First-principles data

crystal  symmetry  method  result
MgHg6Te7  R3m  PBEsol  G_Hill 13.50 GPa; polycrystalline Young's modulus (Hill) 36.48 GPa; C11 64.01 GPa; C12 32.59 GPa; C13 27.40 GPa; C33 66.01 GPa
Pd₅In  P6̄m2  PET-MAD-S 1.6 (machine-learned potential)  G_Hill 40.60 GPa; polycrystalline Young's modulus (Hill) 111.2 GPa; C11 170.7 GPa; C12 114.4 GPa; C13 119.4 GPa; C33 264.3 GPa
YAgPb₂S₄  P2/m  PET-OMat-S (machine-learned potential)  G_Hill 23.14 GPa; polycrystalline Young's modulus (Hill) 61.29 GPa; Poisson's ratio (Voigt–Reuss–Hill average) 0.325; longitudinal sound speed in the polycrystalline material 3.750 km s⁻¹; transverse acoustic velocity v_T in polycrystalline form 1.911 km s⁻¹; Debye temperature Θ_D from the average sound velocity 220.3 K
Li₂AgInCl₆  R3  MACE-MPA-0 (machine-learned potential)  G_Hill 7.23 GPa; polycrystalline Young's modulus (Hill) 19.85 GPa; C11 39.07 GPa; C12 20.38 GPa; C13 17.73 GPa; C33 44.41 GPa
LaTeF  P4/nmm  PET-OMAD-S (machine-learned potential)  G_Hill 27.05 GPa; polycrystalline Young's modulus (Hill) 69.44 GPa; C11 64.33 GPa; C12 45.99 GPa; C13 46.41 GPa; C33 77.68 GPa
MgZnBe₂Se₄  I4̄  PET-MAD-S 1.6+D3(BJ) (machine-learned potential)  G_Hill 34.94 GPa; polycrystalline Young's modulus (Hill) 89.04 GPa; Γ-point frequency of the computational cell's topmost phonon branch 519.0 1/cm; formation energy referenced to the I4̄2d phases of MgBeSe₂ and ZnBeSe₂ 7.021 meV atom⁻¹; Poisson's ratio (Voigt–Reuss–Hill average) 0.274; longitudinal sound speed in the polycrystalline material 5.077 km s⁻¹
RbNaOsO4  I-4  MACE-MPA-0 (machine-learned potential)  G_Hill 7.67 GPa; polycrystalline Young's modulus (Hill) 20.86 GPa; C11 53.24 GPa; C12 15.98 GPa; C13 15.73 GPa; C33 29.60 GPa
CdHg₂SeTe₂  I4̄m2  Stillinger-Weber (force field)  G_Hill 17.40 GPa; polycrystalline Young's modulus (Hill) 46.27 GPa; C11 70.72 GPa; C12 28.74 GPa; C13 36.39 GPa; C33 62.18 GPa
GePb₃  I4̄2d  MACE-MPA-0 (machine-learned potential)  G_Hill 6.33 GPa; polycrystalline Young's modulus (Hill) 17.71 GPa; C11 33.85 GPa; C12 26.35 GPa; C13 25.93 GPa; C33 36.18 GPa
BaZnAsH  P3m1  MACE-MPA-0+D3(BJ) (machine-learned potential)  G_Hill 35.18 GPa; polycrystalline Young's modulus (Hill) 86.05 GPa; C11 113.7 GPa; C12 38.57 GPa; C13 27.66 GPa; C33 68.32 GPa
SrNi  P6₃/mmc  HSE06  G_Hill 20.19 GPa; polycrystalline Young's modulus (Hill) 52.00 GPa; C11 63.78 GPa; C12 26.68 GPa; C13 26.13 GPa; C33 84.99 GPa
Zn₄SSe₂Te  R3m  PET-OMat-S (machine-learned potential)  G_Hill 26.40 GPa; polycrystalline Young's modulus (Hill) 68.02 GPa; C11 93.90 GPa; C12 34.62 GPa; C13 30.20 GPa; C33 104.3 GPa